First-principles data

formula, symmetry, method, result
SnHf2P, No. 160, r2SCAN, avg. Bader charge (Hf) 1.45 e; avg. Bader charge (Sn) -0.98 e; avg. Bader charge (P) -1.92 e
CaB5O7F3, No. 36, r2SCAN, avg. Bader charge (Ca) 1.72 e; avg. Bader charge (B) 2.45 e; avg. Bader charge (O) -1.63 e; avg. Bader charge (F) -0.86 e
Nb2LiOTe4Cl10, No. 1, r²SCAN+rVV10, avg. Bader charge (Li) 0.91 e; avg. Bader charge (Nb) 2.53 e; avg. Bader charge (O) -1.05 e; avg. Bader charge (Te) 0.25 e; avg. Bader charge (Cl) -0.59 e
AlGaTa, No. 63, r2SCAN, avg. Bader charge (Ta) 0.26 e; avg. Bader charge (Ga) -0.62 e; avg. Bader charge (Al) 0.36 e
Co3GdB2, No. 191, r2SCAN, avg. Bader charge (Gd) 1.44 e; avg. Bader charge (Co) -0.15 e; avg. Bader charge (B) -0.49 e
CaCu5-type lanthanum pentanickel, No. 191, r2SCAN, avg. Bader charge (La) 1.44 e; avg. Bader charge (Ni) -0.29 e
IrRhCo2Ti2Si2, No. 115, r2SCAN, avg. Bader charge (Ti) 1.46 e; avg. Bader charge (Co) -0.11 e; avg. Bader charge (Rh) -1.26 e; avg. Bader charge (Ir) -1.74 e; avg. Bader charge (Si) 0.16 e
ZnMg16Ba2, No. 160, r2SCAN, avg. Bader charge (Ba) 1.06 e; avg. Bader charge (Mg) 0.03 e; avg. Bader charge (Zn) -1.57 e
AgB3F12, No. 161, r2SCAN, avg. Bader charge (Ag) 1.61 e; avg. Bader charge (B) 2.52 e; avg. Bader charge (F) -0.76 e
Co2YLa, No. 38, r2SCAN, avg. Bader charge (La) 1.16 e; avg. Bader charge (Y) 1.43 e; avg. Bader charge (Co) -1.30 e
Au4Nb, No. 139, r2SCAN, avg. Bader charge (Nb) 1.17 e; avg. Bader charge (Au) -0.29 e
Rb2YAcO4, P2/m, r2SCAN, avg. Bader charge (Rb) 0.80 e; avg. Bader charge (Y) 2.18 e; avg. Bader charge (Ac) 2.16 e; avg. Bader charge (O) -1.49 e
tin sesquiselenide, No. 9, r²SCAN+rVV10, avg. Bader charge (Sn) 1.07 e; avg. Bader charge (Se) -0.71 e
HgTl2CsCl5, No. 140, r²SCAN+rVV10, avg. Bader charge (Cs) 0.87 e; avg. Bader charge (Tl) 0.75 e; avg. Bader charge (Hg) 0.85 e; avg. Bader charge (Cl) -0.64 e
Al2Ti6Ge, No. 189, r2SCAN, avg. Bader charge (Ti) 0.85 e; avg. Bader charge (Al) -1.53 e; avg. Bader charge (Ge) -2.05 e
Al2PdY6, No. 136, r2SCAN, avg. Bader charge (Y) 1.11 e; avg. Bader charge (Pd) -2.14 e; avg. Bader charge (Al) -2.27 e
Sc5Mg24, I-43m, r2SCAN, avg. Bader charge (Sc) 1.05 e
corundum-type Ta2Mg4O9, -, r2SCAN, avg. Bader charge (Mg) 1.76 e; avg. Bader charge (Ta) 2.98 e; avg. Bader charge (O) -1.45 e
TlNF, No. 14, r²SCAN+rVV10, avg. Bader charge (Tl) 0.81 e; avg. Bader charge (N) -0.02 e; avg. Bader charge (F) -0.80 e
GaAlSb2, R3m, r²SCAN+rVV10, avg. Bader charge (Ga) 0.39 e; avg. Bader charge (Al) 1.81 e; avg. Bader charge (Sb) -1.10 e
Sn2Ac2O7, No. 227, r2SCAN, avg. Bader charge (Ac) 2.28 e; avg. Bader charge (Sn) 2.55 e; avg. Bader charge (O) -1.38 e
In2Pd5Y, No. 139, r2SCAN, avg. Bader charge (Y) 1.76 e; avg. Bader charge (Pd) -0.60 e; avg. Bader charge (In) 0.61 e
monoclinic Ta6S, -, r2SCAN, avg. Bader charge (Ta) 0.28 e; avg. Bader charge (S) -1.65 e
C26H32F2S2, P-1, r²SCAN+rVV10, avg. Bader charge (C) 0.02 e; avg. Bader charge (H) 0.01 e; avg. Bader charge (S) 0.23 e; avg. Bader charge (F) -0.69 e